DFT results

DD-PBE0 on HSE06 geometries gives Ru on Zr's site in monoclinic ZrO2 (P21/c) (charge +1, spin 3/2, about C1 symmetry, nucleus: Ru with 6 O at 1.87 to 2.06 Å, part of the defect and with the most spin) a ∫(ρ↑ − ρ↓) dV over the atom's Voronoi cell of 2.120 electrons.
DD-PBE0 on HSE06 geometries predicts that F on O's site next to Y on Zr's site in ZrSiO4 (I41/amd) (charge +1, spin 1/2, about C1 symmetry, nucleus: Si with 4 O at 1.60 to 1.67 Å, 1.67 Å from the atom with the most spin) has a ∫(ρ↑ − ρ↓) dV over the atom's Voronoi cell of -0.009 electrons.
PBEsol on HSE06 geometries predicts that Ca_Hf-Si_Hf in monoclinic HfO2 (charge -1, spin 1/2, about C1 symmetry, nucleus: Hf with 7 O at 2.05 to 2.23 Å, 3.1 Å from the atom with the most spin) (remark: this charge is never the stable one) has a ∫(ρ↑ − ρ↓) dV over the atom's Voronoi cell of -0.003 electrons.
PBEsol on HSE06 geometries gives S_Si-Sb_Si in Si (charge 0, spin 1/2, about C3v symmetry, nucleus: Si with 4 Si at 2.35 to 2.36 Å, 3.86 Å from the atom with the most spin, mean of 3 alike) (remark: the cell is far too small for this state) a ∫(ρ↑ − ρ↓) dV over the atom's Voronoi cell of 0.010 electrons.
HSE predicts that Ru_Ga in Ga1 P1 (charge -1, spin 1, about C3v symmetry, nucleus: Ga with 4 P at 2.37 to 2.38 Å, 3.73 Å from the atom with the most spin, mean of 3 alike) (remark: the ground state is unsure) has a ∫(ρ↑ − ρ↓) dV over the atom's Voronoi cell of 0.001 electrons, a net s-electron spin within the atom's projector augmented-wave sphere of -0.002 electrons, a PAW-sphere p spin population of the atom of -0.003 electrons and an atomic d spin population ρd (PAW sphere) of 0.003 electrons.
r²SCAN on HSE06 geometries gives Rh_Sn in rutile SnO2 (charge +1, spin 1, about D2h symmetry, nucleus: Sn with 6 O at 2.06 to 2.08 Å, 5.87 Å from the atom with the most spin, mean of 4 alike) a ∫(ρ↑ − ρ↓) dV over the atom's Voronoi cell of 0.000 electrons.
HSE gives a defect pair of vanadium replacing Si and an interstitial F atom in 4H-SiC (4H polytype, charge -2, spin 1, on the hexagonal site of Si, about Cs symmetry, nucleus: Si with 4 C at 1.84 to 1.89 Å, 3.08 Å from the atom with the most spin, mean of 3 alike) a ∫(ρ↑ − ρ↓) dV over the atom's Voronoi cell of 0.010 electrons, a net s-electron spin within the atom's projector augmented-wave sphere of 0.003 electrons and a PAW-sphere p spin population of the atom of 0.004 electrons.
r²SCAN on HSE06 geometries predicts that Ge_Y-Si_Y in cubic Y2O3 (Ia-3, No. 206) (charge +1, spin 1/2, on the Y site with 6 O at a mean 2.28 Å and the Y site with 6 O at a mean 2.28 Å, about C1 symmetry, nucleus: Y with 6 O at 2.25 to 2.37 Å, 3.79 Å from the atom with the most spin) (remark: this charge is never the stable one) has a ∫(ρ↑ − ρ↓) dV over the atom's Voronoi cell of 0.007 electrons.
DD-PBE0 on HSE06 geometries predicts that Co_i in As1 Ga1 (charge +1, spin 1, about Td symmetry, nucleus: Ga with 4 As at 2.41 to 2.49 Å and 1 Co at 2.57 Å, 2.57 Å from the atom with the most spin, mean of 4 alike) has a ∫(ρ↑ − ρ↓) dV over the atom's Voronoi cell of 0.002 electrons.
DD-PBE0 on HSE06 geometries predicts that N_O-Ta_Hf in Hf1 O4 Zr1 (Pc, No. 7) (polar orthorhombic phase, Hf and Zr in alternate (001) planes, charge -1, spin 1/2, on the O site with 2 Hf and 2 Zr at a mean 2.19 Å, about C1 symmetry, nucleus: Zr with 7 O at 2.04 to 2.25 Å, 3.46 Å from the atom with the most spin) has a ∫(ρ↑ − ρ↓) dV over the atom's Voronoi cell of 0.013 electrons.
PBEsol on HSE06 geometries predicts that a substitutional vanadium impurity in Ge (at the measured lattice, charge -1, spin 1, about Td symmetry, nucleus: Ge with 4 Ge at 2.45 Å, 8.0 Å from the atom with the most spin, mean of 12 alike) has a ∫(ρ↑ − ρ↓) dV over the atom's Voronoi cell of -0.002 electrons.
r²SCAN on HSE06 geometries predicts that N_O-N_O in zircon-type HfSiO4 (charge -1, spin 1/2, about C1 symmetry, nucleus: Hf with 7 O at 2.11 to 2.29 Å and 1 N at 2.14 Å, 2.14 Å from the atom with the most spin) (remark: this charge is never the stable one) has a ∫(ρ↑ − ρ↓) dV over the atom's Voronoi cell of 0.000 electrons.
r²SCAN on HSE06 geometries gives Hg_Si in zinc blende SiGe (F-43m, No. 216) (an ordered alloy, charge 0, spin 1, about C3v symmetry, nucleus: Si with 4 Ge at 2.40 Å, 5.97 Å from the atom with the most spin, mean of 6 alike) (remark: the ground state is unsure) a ∫(ρ↑ − ρ↓) dV over the atom's Voronoi cell of 0.018 electrons.
r²SCAN on HSE06 geometries gives Mg on C's site next to S on C's site in C (Fd-3m) (charge -1, spin 1/2, about Cs symmetry, nucleus: C with 4 C at 1.54 to 1.55 Å, 3.07 Å from the atom with the most spin) (remark: this charge is never the stable one; probably depends on the cell's size) a ∫(ρ↑ − ρ↓) dV over the atom's Voronoi cell of 0.010 electrons.
HSE gives Zr_La-Vac_O in hexagonal La2O3 (P-3m1, No. 164) (charge 0, spin 1/2, on the O site with 4 La at a mean 2.39 Å, about Cs symmetry, nucleus: La with 6 O at 2.37 to 2.78 Å, 3.51 Å from the atom with the most spin, mean of 2 alike) (remark: this charge is never the stable one) a ∫(ρ↑ − ρ↓) dV over the atom's Voronoi cell of 0.119 electrons, a net s-electron spin within the atom's projector augmented-wave sphere of 0.001 electrons, a PAW-sphere p spin population of the atom of 0.004 electrons, an atomic d spin population ρd (PAW sphere) of 0.041 electrons and a f component of the site's PAW-sphere spin magnetisation of 0.007 electrons.
DD-PBE0 on HSE06 geometries predicts that Ge_Si-Mg_Si in β-Si3N4 (P63/m, No. 176) (charge -1, spin 1/2, about Cs symmetry, nucleus: Si with 4 N at 1.73 to 1.74 Å, 3.31 Å from the atom with the most spin, mean of 2 alike) has a ∫(ρ↑ − ρ↓) dV over the atom's Voronoi cell of 0.000 electrons.